{"formula": "transition state of the gas-phase silylation IrCp(CO)2 + SiH4 → Ir(SiH3)(CO)2 + CpH", "case": "reaction step 2 of 2 on the singlet potential energy surface", "xc": "ωB97X-D3(BJ)", "Ir-C internuclear distance for the bond broken in going from reactants to products [Å]": 2.11, "bond order (Mayer) of the Ir–C bond broken on going from reactants to products": 1.27, "H-Si internuclear distance for the bond broken in going from reactants to products [Å]": 2.80, "bond order (Mayer) of the H–Si bond broken on going from reactants to products": 0.03, "Ir-Si internuclear distance for the bond formed in going from reactants to products [Å]": 2.37, "Mayer bond order of the new Ir–Si bond made by the reaction": 0.88}
{"formula": "amorphous In-Ga-Zn oxide (In:Ga:Zn = 1:1:2)", "case": "O atom (bonded to 3 In and 1 Zn; 2.14 Å from the defect) at an O vacancy (charge +2; the missing O was bonded to 3 In and 1 Zn; nearest metals In at 2.1 Å, In at 2.2 Å, Zn at 2.4 Å, In at 2.8 Å and Zn at 3.5 Å)", "xc": "DFT-r2SCAN", "remark": "not checked against measurements; a learned potential made the glass; includes a lasting rearrangement of the glass; without the cell's charged background, about 0.2 eV higher per unit of positive charge; with the core hole its sign may differ", "ΔEB(O 1s, initial state) with respect to the pristine-film O average [eV]": 0.39, "initial-state O 1s core-level binding energy shift relative to the same atom in the defect-free structure [eV]": 0.07}
{"formula": "gaseous W(CO)4(NCMe)⁺", "case": "doublet, cation of: (acetonitrile)tetracarbonyltungsten", "xc": "ωB97X-D3(BJ)", "Hirshfeld charge on W [e]": 0.34, "algebraically smallest Hirshfeld charge of an individual carbon monoxide ligand [e]": 0.07, "highest Hirshfeld charge on any carbonyl ligand [e]": 0.09, "Hirshfeld charge on the acetonitrile ligand [e]": 0.35, "spin population (Hirshfeld) of the tungsten atom": 0.64, "lowest Hirshfeld spin population among the carbonyl ligands": 0.00}
{"formula": "Ru", "sg": "P63/mmc, No. 194", "case": "S_i", "xc": "DFT-PBEsol", "remark": "not checked against measurements", "defect formation energy relative to the lowest-energy S site [eV]": 2.14}
{"formula": "bare C54-TiSi2(001)", "case": "reaction [C4H9O3P]H* + HfCl4 → [C4H9O3P]HfCl3* + HCl at a full inhibitor layer of butylphosphonic acid (bound by BuPO3H2 → PC4H10O3* + H*; 3.8 per nm²), 1.57 nm² cell", "xc": "r2SCAN+rVV10", "remark": "the slab has a lower form", "QTAIM charge of the reacting H atom at the transition state [e]": 0.41, "QTAIM charge of the reacting O atom at the transition state [e]": -1.51, "QTAIM charge of the reacting Hf atom at the transition state [e]": 2.58, "QTAIM charge of the reacting Cl atom at the transition state [e]": -0.39}
{"formula": "gas-phase dissociative ionization e⁻ + Mo(PhEt)(CO)3 → Mo(PhEt)(CO)2⁺ + CO + 2 e⁻", "case": "PhEt: ethylbenzene", "xc": "ωB97M-V//ωB97X-D3(BJ)", "remark": "not checked against measurements; far from the other functionals", "Eth (thermochemical, 0 K) [eV]": 8.56}
{"formula": "the gas-phase reaction AlH(CH3)Cl → AlH(CH3) + Cl", "xc": "a collision-limit estimate on PBE0-D3(BJ) with Lindemann falloff", "remark": "not checked against measurements", "log10 of an upper bound on the rate constant in s⁻¹ at 300 °C, in 100 Pa of N2": -28.7}
{"formula": "gaseous CH2FCl⁻", "case": "doublet, in loosely held pieces, anion of: chlorofluoromethane", "xc": "ωB97X-D3(BJ)", "zero point energy (ZPE) [eV]": 0.696, "lowest harmonic vibrational wavenumber [cm^-1]": 70, "max. harmonic vib. freq. [cm^-1]": 3254}
{"formula": "Si2N2O", "sg": "Cmc21", "case": "vacancy of N, charge 0, spin 1/2, about C1 symmetry, nucleus: Si with 1 O at 1.62 Å and 2 N at 1.72 to 1.74 Å, with the most spin", "xc": "DFT-HSE06", "remark": "a lower, rearranged state exists; the state is in doubt", "net unpaired spin inside the atomic Voronoi polyhedron [electrons]": 0.399, "site-projected net spin of s character (PAW sphere) [electrons]": 0.073, "spin-up minus spin-down p occupation in the atom's PAW sphere [electrons]": 0.127, "d-projected spin magnetization within the atom's PAW sphere [electrons]": 0.014}
{"formula": "indium zinc oxide (amorphous, 2 In per 1 Zn)", "case": "O atom (bonded to 3 In and 1 Zn; to 2 In and 1 Zn without the defect; 3.61 Å from the defect) at interstitial H (charge -1; as a hydroxyl; nearest metals In at 2.5 Å, Zn at 2.6 Å, In at 2.7 Å, In at 2.9 Å and In at 2.9 Å)", "xc": "HSE06 on r2SCAN geometries", "remark": "such values missed their lab check; a learned potential made the glass; it may ionize in a larger cell; metals trap two of the electrons, and in HSE06 such forms are almost never as stable as charge +1; includes a lasting rearrangement of the glass", "nuclear quadrupole coupling constant C_Q of ¹⁷O [MHz]": -2.57}
{"formula": "B32 LiAl", "case": "DFT-r2SCAN optimised crystal structure", "xc": "HSE06 + Boltzmann transport with a constant mean free path", "remark": "not checked against measurements", "transverse orbital magnetoresistance ratio averaged over three axes for field times mean free path of 100 T nm [%]": 5.0, "transverse orbital magnetoresistance ratio averaged over three axes for field times mean free path of 1000 T nm [%]": 160, "orbital Δρ∥/ρ0 averaged over three axes at Bℓ = 100 T·nm [%]": 2.4, "orbital Δρ∥/ρ0 averaged over three axes at Bℓ = 1000 T·nm [%]": 48}
{"formula": "the aqueous cleavage of the Si-N bond of Si(NH2)2-NH in the ring Si(NH2)2NH(SiH2NH)2 (a cluster model of silicon nitride) by OH⁻", "case": "3 further explicit waters, etchant at 1 mol/L, associative path", "xc": "PBE0-D3(BJ)/SMD//B3LYP-D4", "remark": "this method missed its lab check", "ΔGRC relative to isolated reactants (T = 25 °C) [kJ mol⁻¹]": 28.1, "ΔG‡(TS1) vs. separated reactants (Si–O formation, 25 °C) [kJ mol⁻¹]": 64.6, "ΔG(INT1, adduct) at 25 °C relative to separated reactants [kJ mol⁻¹]": 37.9, "Gibbs free energy of the second transition state (H transfer) relative to the separated reactants at 25 °C [kJ mol⁻¹]": 47.5, "G(INT2, adduct) − G(separated reactants) at 25 °C [kJ mol⁻¹]": 22.2, "relative free energy ΔG of the adduct INT3 at 25 °C with the separated reactants as reference [kJ mol⁻¹]": 64.0}